Calculations on the magnesium phosphide Mg3P2 (Ia-3) with r²SCAN+rVV10 yield a (001) surface energy (lowest-energy termination) of 1.191 J m-2. With DFT (r2SCAN), we obtain for PdIn2 intermetallic (Fm-3m) a (001) surface energy (lowest-energy termination) of 0.734 J m-2. Calculations on UPtAl intermetallic (P-62m) (face: (0 0 1)) with DFT (r2SCAN) yield a (001) surface energy (lowest-energy termination) of 1.60 J m-2 and a work function of the most stable (001) termination of 3.10 eV. Calculations on the strontium zinc fluoride SrZnF4 (I41/a) with DFT (r2SCAN) yield a (001) surface energy (lowest-energy termination) of 0.544 J m-2.